DFT results

Task: estimate the r2SCAN meta-GGA result for the neutral B interstitial (Bᵢ) in Fe₃RuSr₄O₁₂ (space group P4/mmm, tetragonal) (periodic cell with 40 atoms).
Answer: largest shift of a host atom 0.472 Å

Task: estimate the r2SCAN meta-GGA result for the neutral O interstitial (Oᵢ) in Zr₃C₂Si (space group P6₃/mmc, hexagonal) (periodic cell with 36 atoms).
Answer: largest shift of a host atom 0.602 Å

Q: What does DFT (PBEsol) give for a neutral H interstitial in Mn3Al4 (space group I4/mmm) (35-atom cell)?
A: The largest shift of a host atom is 0.153 Å.

Task: estimate the DFT (PBEsol) result for the neutral B interstitial (Bᵢ) in GaNb₂N (space group P6₃/mmc, hexagonal) (periodic cell with 32 atoms).
Answer: largest shift of a host atom 0.280 Å

Task: estimate the r2SCAN meta-GGA result for the neutral C interstitial (Cᵢ) in CuPd (space group R3̄m, rhombohedral) (periodic cell with 32 atoms).
Answer: largest shift of a host atom 0.105 Å

Q: What does r2SCAN meta-GGA give for neutral interstitial Al (Alᵢ) in AlCaAsO (space group P6₃mc, hexagonal) (periodic cell with 32 atoms)?
A: The largest shift of a host atom is 0.540 Å.

Task: estimate the r2SCAN meta-GGA result for a neutral Ta interstitial in TiTa2VC3 (space group R3m) (28-atom cell).
Answer: largest shift of a host atom 0.347 Å

Task: estimate the r2SCAN meta-GGA result for neutral interstitial Ba (Baᵢ) in Au₂SrBa₄O₈ (space group I4/mmm, tetragonal) (periodic cell with 30 atoms).
Answer: largest shift of a host atom 0.661 Å

Task: estimate the r2SCAN meta-GGA result for neutral interstitial Nb (Nbᵢ) in NbTaMgBa₃O₉ (space group P3m1, trigonal) (periodic cell with 30 atoms).
Answer: largest shift of a host atom 0.670 Å

Q: What does r2SCAN+rVV10 give for neutral interstitial Te (Teᵢ) in MnTe₂S₆ (space group C2/m, monoclinic) (periodic cell with 27 atoms)?
A: The largest shift of a host atom is 0.966 Å.

Task: estimate the r2SCAN meta-GGA result for a neutral C interstitial in CuAl7 (space group P1) (32-atom cell).
Answer: largest shift of a host atom 0.113 Å

Q: What does r2SCAN meta-GGA give for the neutral H interstitial (Hᵢ) in Cu₃Ba₃Si₂ (space group R3̄m, rhombohedral) (periodic cell with 32 atoms)?
A: The largest shift of a host atom is 0.539 Å.